Calculations on CoCp2 adsorbed on bare AlN(10-10) (adsorbed without dissociation, 1.08/nm²) with r²SCAN+rVV10 (remark: partly dissociated, with a bond stretched by over 18%; a dense layer's value rather than a lone molecule's; at best metastable, as a reacted form is lower in r2SCAN+rVV10) yield a shortest bond from adsorbate Co to surface Al of 2.48 Å, a shortest bond from adsorbate C to surface Al of 2.27 Å, a shortest bond from adsorbate Co to surface N of 2.00 Å, a largest change in Co-C bond length on adsorption of 1.569 Å, a largest change in C-C bond length on adsorption of -0.033 Å and a largest change in C-H bond length on adsorption of 0.025 Å.